Computed values

At the DFT (r2SCAN) level, Ag hopping between interstitial positions in Zr [P6_3/mmc, hexagonal] shows a magnetic moment of Ag (in the lowest state) of 0.0 μB, a relaxation volume (in the lowest state) of 20.4 Å³ and a shortest Ag-Zr distance (in the lowest state) of 2.56 Å.

According to HSE06 on r2SCAN geometries, an O atom (bonded to 2 In and 1 Zn; 3.42 Å from the defect) at interstitial H (charge -1; as H on metal; nearest metals Zn at 1.8 Å, In at 2.0 Å, Ga at 2.8 Å, Ga at 3.1 Å and In at 3.2 Å) in InGaZnO4 in the amorphous phase (remark: such values missed their lab check; a learned potential made the glass; usually not the lowest form at this charge) has a quadrupole coupling C_Q of ¹⁷O of 3.20 MHz.

According to transition-state theory on r2SCAN+rVV10, one N2 molecule in PSG with a 1:8 P:Si atomic ratio (modeled as Si32P4O74) (at one cell's bottleneck, in a ring of 11 Si, 1 P and 12 O atoms, centred 2.09 Å from the nearest atom of the undisturbed glass, closest contact N to O 2.52 Å) (remark: not checked against measurements; the glass is a bond-switching model; uncertain by an order of magnitude or more; a real film may be far more permeable) has a log10 of the permeability in mol/(m s Pa) (that cell's, dilute gas, 25 °C) of -29.4, a log10 of the permeability in mol/(m s Pa) (that cell's, dilute gas, 200 °C) of -24.1, a log10 of the permeability in mol/(m s Pa) (that cell's, dilute gas, 400 °C) of -21.3 and a log10 of the permeability in mol/(m s Pa) (that cell's, dilute gas, 900 °C) of -18.4.

According to LAK on r2SCAN geometries, a Ga atom (bonded to 4 O; 3.62 Å from the defect) at an O vacancy (charge +2; the missing O was bonded to 2 In and 1 Ga; nearest metals Ga at 2.0 Å, Ga at 2.4 Å, In at 2.4 Å, In at 3.0 Å and Ga at 3.0 Å) in amorphous In-Ga-Zn oxide (In:Ga:Zn = 1:3:2) (remark: such values missed their lab check; a learned potential made the glass; includes a lasting rearrangement of the glass) has a quadrupole coupling C_Q of ⁷¹Ga of -12.9 MHz.

At the transition-state theory on HSE06-D3(BJ)//r2SCAN+rVV10 level, the reaction N-H* + Ru(tmm)(CO)3 → N-Ru(CO)3(tmm·H)* (Ru(tmm)(CO)3 = tricarbonyl(trimethylenemethane)ruthenium) at a full inhibitor layer of methanesulfonic acid (bound by MeSO3H + NH2* → CH3SO3* + NH3; 3.4 per nm²) on amorphous Si3N4 with surface densities of 4.3 NH2 and 4.3 NH per nm² (1.16 nm² cell, gas at 10 Pa) (remark: not checked against measurements; a higher saddle may lie on the way; from a constrained structure, not a true saddle; its edge-sharing tetrahedra may be unusually reactive; one patch of a glass that a learned potential made; the product can fall back, so it assumes a further step that takes 1 s; the slab has a lower form; the true top may be higher; with estimated vibrations) shows a log10 of the net rate per site in s⁻¹, ignoring competing reactions (150 °C) of -29.3, a log10 of the net rate per site in s⁻¹, ignoring competing reactions (250 °C) of -23.8 and a log10 of the net rate per site in s⁻¹, ignoring competing reactions (350 °C) of -21.0.

According to PBE0-D3(BJ), the gas-phase reaction PtCl2(cod) → PtCl2 + cod (cod: 1,5-cyclooctadiene) (remark: not checked against measurements; spin-orbit coupling is treated only roughly) has a bond dissociation enthalpy at 298 K of 312.7 kJ/mol and a reaction entropy at 298 K and 1 bar of 193 J/(mol K).

According to DFT (r2SCAN), an α-In2Se3-type monolayer of In2S3 (at +2% biaxial strain, relaxed from a polar start, fourfold metal below and sixfold above) (remark: not checked against measurements) has a lattice constant of 3.966 Å, a thickness between its outer atomic planes of 6.24 Å, a height of the middle anion above the metals' mean of 0.391 Å, an out-of-plane 2D polarization (positive upward) of -13.94 pC/m, an electrostatic potential step (vacuum above minus below) of -1.575 V and a mean in-plane 2D stress (positive if tensile) of 2.20 N/m.

At the r2SCAN + a Boltzmann size-effect model level, hexagonal ReB2 [P63/mmc] ((0001) top surface, current along [11-20], single crystal with fully diffuse surfaces) (remark: not checked against measurements; its bulk resistivity comes from a calculation that missed its lab check) shows a thin-film resistivity at 295 K (5 nm thick) of 22.1 μΩ cm, a thin-film resistivity at 295 K (10 nm thick) of 18.1 μΩ cm and a thin-film resistivity at 295 K (20 nm thick) of 15.6 μΩ cm.

At the hybrid DFT (HSE06) level, the N_O–V_Ga pair in β-Ga2O3 (charge +3, spin 1/2, on the Ga site with 4 O at a mean 1.84 Å and the O site with 3 Ga at a mean 1.91 Å, about Cs symmetry, nucleus: O with 1 N at 1.33 Å and 1 Ga at 1.98 Å, 1.33 Å from the atom with the most spin, mean of 2 alike) shows an isotropic ¹⁷O hyperfine coupling a of -26.6 MHz, an axial ¹⁷O hyperfine coupling b (A∥ = a + 2b) of -30.1 MHz, a quadrupole coupling eQVzz/h of ¹⁷O of -14.8 MHz, a field-gradient asymmetry η of 0.36, a net spin on the atom (in its Voronoi cell) of 0.153 electrons and a net s spin on the atom (in its PAW sphere) of 0.004 electrons.

According to r2SCAN+rVV10, the reaction SiH2Cl2(g) → SiH2Cl* + Cl* (dissociative adsorption; SiH2Cl goes to the As atom and Cl to the Si atom) at the two atoms of one dimer (bare Si and bare As) on Si(001)-(2×1):H surface, apart from the reacting sites (2.36 nm² cell) (remark: not checked against measurements) has an adsorption energy before reaction (negative if bound) of -0.31 eV and a reaction energy (from the separated reactants to the product) of -0.36 eV.

According to CCSD(T)//ωB97X-D3(BJ), the gas-phase diatomic CoCl dissociating to Co + Cl (remark: not checked against measurements; spin-contaminated) has a bond dissociation energy at 0 K of 3.95 eV.

At the r2SCAN+rVV10 level, a free-standing (100) film of 10 cation layers cut from tetragonal (P42/nmc) HfO2 (indexed on a 3.6 × 3.6 × 5.2 Å cell, bare) (remark: not checked against measurements; it may have no barrier to the lower form; only metastable) shows an effective coordination number in cation layer 1 (counted from the surface, mean of both faces) of 5.7, an effective coordination number in cation layer 2 (counted from the surface, mean of both faces) of 6.3, an effective coordination number in cation layer 3 (counted from the surface, mean of both faces) of 7.1, an effective coordination number in cation layer 4 (counted from the surface, mean of both faces) of 6.7 and an effective coordination number in cation layer 5 (counted from the surface, mean of both faces) of 6.9.

According to ωB97M-V//ωB97X-D3(BJ), gaseous SnMe3(SMe) (name: (methanethiolato)trimethyltin) has a S 3p share of the orbital emptied by vertical ionization of 85 %, a C 2p share of the orbital emptied by vertical ionization of 8 %, a H 1s share of the orbital emptied by vertical ionization of 5 % and a root-mean-square radius of the orbital emptied by vertical ionization of 1.7 Å.

At the HSE06 ΔSCF on r2SCAN geometries level, the point defect Sc_Ti in anatase TiO2 [I4_1/amd, tetragonal] (charge -1, atom: O with 2 Ti at 1.90 to 1.91 Å and 1 Sc at 2.12 Å, 2.1 Å from the defect) (remark: such values missed their lab check) shows a core-level O 1s binding-energy shift (relative to the perfect crystal) of -0.30 eV.

According to DFT (r2SCAN), the point defect S_Si in zincblende SiGe (an ordered alloy, net spin 1 μB at charge +1 and 0 μB at charge 0) (remark: such values missed their lab check) has an emission width at 0 K (electron capture at charge +1) of 0.06 eV and an emission width at 0 K (hole capture at charge 0) of 0.06 eV.

At the transition-state theory on r2SCAN+rVV10 with PBEsol's prefactor level, Mo on Cu(100)-supported pseudomorphic bilayer Co (one adatom) (remark: not checked against measurements; functionals disagree on its spin; the added element's arrangement is assumed; the prefactor is assumed, and may be tenfold off) shows a rate per path of exchange with a surface atom (25 °C) of 0.00031 s⁻¹, a rate per path of exchange with a surface atom (100 °C) of 0.45 s⁻¹, a rate per path of exchange with a surface atom (250 °C) of 1800 s⁻¹ and a rate per path of exchange with a surface atom (400 °C) of 180000 s⁻¹.

At the DFT (r2SCAN) level, an O atom (neighbours Ga at 1.84 Å (which has 4 O), Ga at 1.97 Å (4 O), In at 2.15 Å (5 O), Zn at 2.43 Å (4 O); 2.61 Å from the defect) at interstitial H (charge 0; as H on metal; nearest metals Zn at 1.8 Å, Zn at 2.3 Å, Zn at 2.3 Å, Ga at 2.3 Å and Ga at 2.5 Å) in amorphous InGaZnO_x (In/Ga/Zn molar ratio 4/1/1) (remark: a learned potential made the glass; the structure isn't a minimum in HSE06; this form is never the stable one in HSE06) shows a net s spin on the atom (in its PAW sphere) of 0.003 electrons and a net p spin on the atom (in its PAW sphere) of 0.050 electrons.

At the PBEsol (partly with r2SCAN force constants) + T-matrix and Boltzmann transport level, the point defect O_C in diamond (C) (charge -2, no free-carrier scattering) (remark: the same calculation in r2SCAN missed its lab check on dopants that give free carriers; from a small supercell, whose images affect the defect strongly) shows a threshold defect concentration (lowering the lattice thermal conductivity at 300 K by 10%) of 1.9e+18 cm⁻³ and a threshold defect concentration (lowering the lattice thermal conductivity at 300 K by 50%) of 2.6e+19 cm⁻³.

At the optB88-vdW//r2SCAN+rVV10 level, the reaction Ru(C6H6)(chd·H)* + H2 → RuH(C6H6)(chd·H)* + H* (with that H on an atom that held the fragment, and then RuC12H16 leaves to the gas) on amorphous SiO2 with 4.1 OH per nm², carrying the product of O-H* + Ru(C6H6)(chd) → O-Ru(C6H6)(chd·H)* (1.45 nm² cell) (remark: not checked against measurements; a lower path may exist; one patch of a glass that a learned potential made; the precursor's own reaction is doubtful; the reference surface relaxed to a lower form; the slab has a lower form) shows an activation barrier (from the adsorbed state) of 0.86 eV and a transition-state energy (relative to the separated reactants) of 0.75 eV.

At the ωB97M-V//ωB97X-D3(BJ) level, the gas-phase dissociative electron attachment e⁻ + PdH(acac) → Pd(acac)⁻ + H (acac: acetylacetonato) (remark: not checked against measurements) shows a thermochemical threshold energy at 0 K of 1.34 eV.

At the transition-state theory on optB88-vdW//r2SCAN+rVV10 level, bis(2,4-dimethylpentadienyl)ruthenium adsorbed on hydroxylated monoclinic ZrO2(-111) with 4.5 bridging OH nm⁻² (1.33 nm² cell) (remark: not checked against measurements) shows a Arrhenius activation energy of molecular desorption (250 °C) of 1.05 eV, a log10 of the rate constant of molecular desorption in s⁻¹ (150 °C) of 5.1, a log10 of the rate constant of molecular desorption in s⁻¹ (250 °C) of 7.5, a log10 of the rate constant of molecular desorption in s⁻¹ (350 °C) of 9.1 and a log10 of the rate constant of molecular desorption in s⁻¹ (450 °C) of 10.3.

At the PBEsol + Landauer transport level, the fcc Cu(111) / L12 Zr3Al(111) junction (listed from the bottom up, matched at 19:3 surface cells, strained by up to 1.4%, each crystal's close-packed rows turned from the last one's by 7°) (remark: the same calculation in r2SCAN missed its lab check on sharp joins of pure metals; an idealized interface) shows a specific resistance of 1.66 fΩ m², a mean electron reflection probability (incident from the lower Cu) of 71.8 %, a mean electron reflection probability (incident from the upper Zr3Al) of 32.9 % and a Landauer conductance per area of 0.3158 ×10¹⁵ S/m².

According to rev-vdW-DF2, the elementary step CH3CH(C)NCHC* + O* → CH3C(C)NCHC* + OH* on Ni(111) (remark: not checked against measurements) has a reaction energy (each species adsorbed separately) of -0.26 eV.

According to r2SCAN+rVV10//rev-vdW-DF2, dissociation of adsorbed OSiO into SiO* and O* on Al-terminated Al3Ti(110) (remark: the same calculation in rev-vdW-DF2 missed its lab check; the surface itself rearranges) has an activation barrier from the adsorbed reactant of 0.41 eV.

At the r2SCAN+rVV10 level, 3-atom Cu nucleus on a Co(0001) substrate (lowest form found, unreacted with the surface) (remark: this method missed its lab check) shows a binding energy per atom against isolated adatoms (positive if bound) of 0.24 eV, an energy to detach one atom as an isolated adatom of 0.49 eV, an energy per atom relative to the bulk metal of 0.52 eV and a binding energy per atom against free atoms (positive if bound) of 3.61 eV.

According to DFT (r2SCAN), an O atom (neighbours Ga at 1.84 Å (which has 4 O), Ga at 1.86 Å (4 O), Zn at 2.08 Å (5 O); 2.91 Å from the defect) at an O vacancy (charge +1; the missing O was bonded to 3 Ga and 1 Zn; nearest metals Ga at 1.7 Å, Ga at 2.0 Å, Ga at 2.4 Å, Zn at 2.6 Å and Ga at 3.6 Å) in amorphous In-Ga-Zn oxide (In:Ga:Zn = 1:4:1) (remark: a learned potential made the glass; this form is never the stable one in HSE06) has a net s spin on the atom (in its PAW sphere) of 0.003 electrons and a net p spin on the atom (in its PAW sphere) of 0.052 electrons.

According to DFT (r2SCAN), one hydrogen atom introduced into the amorphous Pd78Cu6Si16 structure (in one cell, at the highest saddle of the easiest endless path, with nearby atoms Pd 1.70, Pd 1.74, Pd 1.75 Å away) (remark: a learned potential made the glass) has an imaginary vibrational frequency of H in the fixed host (lowest of three modes) of 269 cm⁻¹, a vibrational frequency of H in the fixed host (middle of three modes) of 1113 cm⁻¹ and a vibrational frequency of H in the fixed host (highest of three modes) of 1486 cm⁻¹.

At the ωB97X-D3(BJ) level, gaseous CoCl2(SMe2)⁺ (quintet, cation of: dichloro(dimethyl sulfide)cobalt) (remark: a ground state's spin is unsure) shows a zero-point energy of 2.204 eV.

At the LAK on r2SCAN geometries level, an O atom (bonded to 4 Zn at 1.91 to 1.95 Å) in In-Zn-O in the amorphous phase (In:Zn at. ratio 1:1) (defect-free, quenched sample 3) (remark: such values missed their lab check; a learned potential made the glass) shows a quadrupole coupling C_Q of ¹⁷O of 2.50 MHz.

According to optB88-vdW//rev-vdW-DF2, the reaction IrF2* + H* → IrF* + HF* on Ir(211) precovered with 3.7 N per nm² (1.09 nm² cell) (remark: this method puts whole depositions too far uphill; an adsorbed state may be short-lived) has a reaction energy (each species adsorbed separately) of -0.40 eV.

According to hybrid DFT (HSE06), V_In-mediated Mg_In diffusion in bixbyite In2O3 (path: the lowest for long-range travel, charge -4) (remark: the pair may not be bound; not checked against measurements) has a migration barrier of 1.98 eV.

At the optB88-vdW//r2SCAN+rVV10 level, trichloro(cyclopentadienyl)hafnium adsorbed on a full inhibitor layer of acetylacetone (enol) (bound by Hacac → C5H7O2* + ½ H2; 2.5 per nm²) on clean Ru(0001) (1.57 nm² cell) (remark: not checked against measurements) shows a molecular adsorption energy (negative if bound) of -0.86 eV.